Calculated properties

VWRhNi (space group Pmmm) | DFT (LDA) | DOS within ~0.2 eV of E_F 0.652 states/eV per atom | average electron speed at the Fermi level 4.553 10⁵ m/s
Ti3In (space group Pm-3m) | LDA (VWN) | DOS within ~0.2 eV of E_F 1.095 states/eV per atom